Calculated properties

[HISS] monoclinic hafnium dioxide [P21/c, No. 14], Cu(Hf), net magnetization 1 μB (q = 0), 2 μB (q = -1), metastable geometry for q = -1 (remark: the same atoms are lower as another defect; such values missed their lab check): relaxation energy (charge 0, from the geometry of charge -1) = 1.24 eV, Huang Rhys factor (charge 0, from the geometry of charge -1) = 26, effective phonon energy (charge 0, along the 0/-1 configuration coordinate) = 42 meV, relaxation energy (charge -1, from the geometry of charge 0) = 1.32 eV, Huang Rhys factor (charge -1, from the geometry of charge 0) = 30, effective phonon energy (charge -1, along the 0/-1 configuration coordinate) = 39 meV